Simulation summary

HfTa₂C₃ (space group I4/mmm) / MACE-MPA-0 (machine-learned potential) / incompressibility: 343 GPa
WS3 (space group P4/ncc) / DFT (PBEsol) / ΔE relative to P6/mmm: -271.8 meV/atom
Mg₂SnSe₆S, atomically thin sheet / DFT (PBE) / computed Eg: 1.67 eV
RbAg3O2 (space group P-3m1) / DFT (PBEsol) / computed Eg: 1.26 eV
BaCaZr2O6 (space group P4/mmm), on the lattice of BaSrZr2O6 / DFT (PBEsol) / incompressibility: 155 GPa
Li2BiNbO6 (space group R3) / GLLB-SC / harmonic average of the effective mass of holes over crystal directions: 3.035 mₑ
Au₃Cu₃Sn₅Bi (space group P3m1), (0001) biaxial strain, ε = +0.8% / DFT-LDA / density of states within about 0.4 eV of the Fermi energy: 0.364 states/eV per atom
ScRh₆C₂S₂ (space group Pm) / PET-OMAD-S (machine-learned potential) / ΔHf: -0.23 eV per atom
W2Mo2S5Se3 (space group P3m1) / PBE+D3(BJ) / computed Eg: 0.67 eV
Ti₂Pd₃ (space group Cmcm), +2.4% [010]/[001] shear strain / MEAM (force field) / strain-induced change in total energy: 0.022 meV/atom / τ_shear: -0.137 GPa
diindium monoxide (space group Pn-3m) / DFT (PBE) / density of states within about 0.2 eV of the Fermi energy: 0.489 states/eV per atom / stiffness matrix element C11: 49.01 GPa / stiffness matrix element C12: 33.45 GPa / stiffness matrix element C44: -17.06 GPa
TiSnS₄ (space group P3m1) / DFT-LDA (remark: doubtful: the gap is so narrow that the bands may be inverted) / me*: 0.74 mₑ
CuInO2 (space group P4mm), at 12 GPa / DFT (PBEsol) / cell parameter a: 3.871 Å / ρ: 8.047 g/cm³ / average nearest-neighbour interatomic distance: 2.056 Å / min. Cu–1NN distance: 1.935 Å / longest Cu bond length in the first coordination shell: 1.935 Å
ordered Sn₀.₅Si₀.₅O₂ (space group Cmmm), +4.5% [100]/[010] shear strain / DFT (PBEsol) / strain-induced change in total energy: 3.910 meV/atom / τ_shear: 2.818 GPa
HfMgZn₄ (space group Pmma), (001) biaxial strain, ε = +0.75% / DFT (PBE) / longest Hf bond length in the first coordination shell: 3.205 Å / strain along the (001) plane normal: -0.507 %
AlB₅As₆ (space group Amm2) / PBE+D3(BJ) / ρ: 3.950 g/cm³ / average nearest-neighbour interatomic distance: 1.983 Å / cell parameter a: 7.026 Å / length of lattice vector b: 3.458 Å / unit-cell parameter c: 18.36 Å / average first-shell bond length around the As site: 1.981 Å